Relaxed structures from a DFT study of Cl on C's site next to Ga on Si's site in SiC (P63mc); 4H polytype, on the hexagonal site of C and the hexagonal site of Si

They can include metastable forms, forms that only their symmetry keeps from distorting, and reference structures, such as a clean host or a free molecule. Many lattices were held, and may come from another functional. Learned potentials proposed many of the starting structures, and made any amorphous part.

A supercell with the defect (79 C, 1 Cl, 1 Ga and 79 Si atoms, charge -1, net moment 1 μB), relaxed in HSE06:
160
Lattice="-6.1558 10.6622 0 7.6948 -2.6655 -10.0772 -12.3116 -5.3311 0" pbc="T T T"
Si 0.011 -5.326 -10.073
Si -6.159 -0.003 -10.069
Si 0 0 -10.074
Si -4.617 2.663 -10.069
Si -3.073 5.331 -10.072
C -6.267 -5.272 -8.236
C -2.966 -5.268 -8.228
C -7.708 -2.652 -8.188
C -4.621 -2.669 -8.187
C 1.549 -2.661 -8.195
C 4.617 -2.662 -8.196
C -1.52 -2.648 -8.19
C -9.229 -0.014 -8.193
C -6.16 0 -8.18
C -3.082 -0.005 -8.189
C -0.004 0.004 -8.187
C 3.054 0.002 -8.193
C -10.775 2.541 -8.237
C -7.692 2.667 -8.197
C -4.615 2.667 -8.182
C -1.542 2.659 -8.188
C 1.536 2.657 -8.201
C -6.125 5.335 -8.188
C -3.065 5.331 -8.185
C -0.005 5.311 -8.191
Ga -4.616 -6.222 -7.874
Si -6.178 -3.544 -7.578
Si -3.06 -3.539 -7.576
Si 0.013 -3.547 -7.564
Si -4.621 -0.891 -7.557
Si -1.538 -0.882 -7.556
Si 1.528 -0.887 -7.563
Si 4.593 -0.88 -7.579
Si -9.231 1.759 -7.572
Si -6.159 1.778 -7.555
Si -3.079 1.77 -7.558
Si -0.001 1.777 -7.559
Si 3.069 1.778 -7.562
Si -4.6 4.445 -7.551
Si 1.539 4.428 -7.564
Si -7.669 4.45 -7.576
Si -3.072 7.109 -7.56
Si -0.004 7.088 -7.569
Si -7.704 -0.887 -7.546
Si -1.533 4.432 -7.545
C -7.731 -6.218 -5.664
C -9.24 -3.559 -5.661
C -6.174 -3.527 -5.668
C -3.079 -3.496 -5.685
C -10.771 -0.936 -5.686
C -7.709 -0.886 -5.653
C -4.626 -0.887 -5.662
C -1.537 -0.879 -5.661
C 1.525 -0.889 -5.664
C -12.372 1.761 -5.692
C -9.182 1.765 -5.698
C -6.154 1.778 -5.663
C -3.079 1.77 -5.663
C -0.005 1.772 -5.663
C -7.646 4.422 -5.685
C -4.597 4.445 -5.659
C -1.528 4.43 -5.655
C -6.135 7.119 -5.675
C -3.076 7.11 -5.666
Cl -10.783 4.45 -5.551
Si -4.619 -2.653 -5.037
Si -1.513 -2.659 -5.027
Si -7.721 -2.633 -5.037
Si -12.264 -0.008 -5.001
Si -9.288 0.006 -5.004
Si -6.168 0.001 -5.041
Si -3.079 -0.002 -5.042
Si -0.008 0.005 -5.039
Si 3.039 0.007 -5.033
Si -7.694 2.661 -5.043
Si -4.614 2.667 -5.045
Si -1.541 2.664 -5.041
Si 1.532 2.657 -5.041
Si -3.055 5.328 -5.043
Si -6.132 5.351 -5.026
Si -4.607 7.997 -5.044
Si -1.54 7.987 -5.037
Si -6.41 -5.183 -4.936
Si -10.777 1.981 -4.784
Si -8.752 5.613 -4.837
C -6.15 0 -3.151
C -3.081 -0.004 -3.152
C -7.699 2.665 -3.151
C -4.62 2.662 -3.158
C -1.546 2.651 -3.15
C -3.076 5.334 -3.156
C -4.612 7.993 -3.156
C -9.244 -5.332 -3.143
C -10.771 -2.666 -3.145
C -7.694 -2.672 -3.149
C -4.616 -2.667 -3.149
C -12.351 -0.038 -3.111
C -9.196 -0.03 -3.121
C 0.002 0 -3.15
C -13.849 2.662 -3.147
C -10.782 2.686 -3.073
C -12.339 5.343 -3.118
C -9.233 5.337 -3.085
C -6.133 5.323 -3.136
C -7.69 8.02 -3.139
Si -10.775 0.85 -2.572
Si -10.777 -4.441 -2.516
Si -7.722 -4.429 -2.492
Si -12.325 -1.79 -2.509
Si -9.219 -1.78 -2.515
Si -6.157 -1.773 -2.522
Si -3.071 -1.773 -2.516
Si -13.851 0.874 -2.511
Si -7.687 0.88 -2.514
Si -4.614 0.89 -2.528
Si -1.542 0.881 -2.524
Si -12.317 3.55 -2.503
Si -15.389 3.551 -2.518
Si -9.238 3.552 -2.506
Si -6.152 3.551 -2.522
Si -3.083 3.558 -2.536
Si -10.774 6.226 -2.506
Si -7.666 6.236 -2.523
Si -4.605 6.215 -2.52
Si -6.149 8.886 -2.526
C -10.772 -4.445 -0.622
C -12.31 -1.79 -0.613
C -9.211 -1.774 -0.633
C -6.146 -1.775 -0.625
C -13.851 0.89 -0.615
C -10.769 0.871 -0.628
C -7.686 0.894 -0.62
C -4.613 0.891 -0.632
C -1.538 0.884 -0.627
C -15.387 3.553 -0.623
C -12.316 3.555 -0.611
C -9.231 3.551 -0.614
C -6.159 3.552 -0.628
C -3.095 3.565 -0.649
C -13.85 6.224 -0.613
C -10.774 6.219 -0.617
C -7.685 6.219 -0.62
C -4.613 6.22 -0.627
C -9.23 8.882 -0.621
C -6.15 8.863 -0.645
Si -10.74 -2.653 -0.018
Si -12.306 -0.005 -0.006
Si -9.231 0.004 -0.006
Si -6.151 0.003 -0.005
Si -3.078 0 -0.006
Si -10.773 2.647 -0.008
Si -4.624 2.667 -0.01
Si -1.571 2.678 -0.027
Si -15.392 5.329 0.001
Si -9.228 5.328 0
Si -6.154 5.327 -0.007
Si -3.081 5.334 -0.002
Si -7.691 7.987 0.001
Si -4.614 7.989 -0.001
Si -6.157 10.624 -0.024
